Calculated properties

- Zn6S5Se [P3m1], substitutional boron on the zinc site (site 2 of 6), 1 out of 18: DFT (PBE) lattice constant a 3.868 Å, lattice constant c 18.78 Å, mean distance from the doped site to its 4 nearest neighbours 1.984 Å, change in volume per atom -1.767 %
- CdSnSeTe(11-20) surface [R3m], 4.3-Å-thick slab: DFT (PBEsol) mean distance to the nearest neighbour 2.660 Å, distance between the film's outermost nuclei 2.755 Å, shortest distance between two atoms 2.592 Å
- Cu2WS2Se2 [Fmm2]: rSCAN hole mass (harmonic mean over directions) 0.702 m_e
- Be4ReGa [F-43m], Ge substituting for Ga, 1 in 8: DFT (PBE) density of states within about 0.4 eV of the Fermi level 0.440 states/eV per atom
- WCu5 [P6322], Nb substituting for W (NbW), doped with 16.7% niobium: revPBE density of states within about 0.4 eV of the Fermi level 0.629 states/eV per atom
- ordered Cd0.5Mg0.5S0.5Se0.5 [R3m]: revPBE+D3(BJ) (remark: doubtful: it includes the strain energy of another functional's geometry) formation energy -0.95 eV/atom
- Zn3S2Se [I-4m2], neutral S interstitial, under -1.5% of biaxial strain in the (001) plane, 30-atom cell, from the pure elements: DFT (PBEsol) formation energy 2.14 eV
- Ti2N2O [Cmc21]: SevenNet-0 (machine-learned potential) lowest optical phonon at the zone centre (negative if imaginary) 121.7 cm⁻¹
- ZrTi2SnTe8 [P2/m], freestanding sheet, number of layers: 1: PBE+D3(BJ) cleavage energy 0.52 J/m2
- YTh3P8 [Pm], Se substituting for P (site 7 of 8), 1 in 16: DFT (r2SCAN) substitution energy -1.84 eV
- Sn2GePb(11-20) surface [P3m1], 4.6-Å-thick slab: DFT (PBE) mean distance to the nearest neighbour 2.735 Å, distance between the film's outermost nuclei 3.452 Å, shortest distance between two atoms 2.656 Å
- BeHg3Zn2S6 [Cm], I substituting for S (site 5 of 6), 8.33% I: DFT (r2SCAN) (remark: doubtful: two programs disagree under PBEsol) lattice constant a 20.70 Å
- C40 NbSi2(0001) surface, 6.6-Å-thick slab: DFT (r2SCAN) mean distance to the nearest neighbour 2.588 Å, distance between the film's outermost nuclei 4.465 Å, shortest distance between two atoms 2.564 Å
- tetragonal SiS2(110) surface, 12.0-Å-thick slab: PBE+D3 ionization potential 6.53 eV
- ScGa3O6 [R3]: DFT (r2SCAN) volume 10.1 Å³/atom
- ordered In0.5Ga0.5Se [P63mc]: PBE+D3(BJ) elastic constant C13 10.59 GPa, elastic constant C33 37.45 GPa, elastic constant C44 8.80 GPa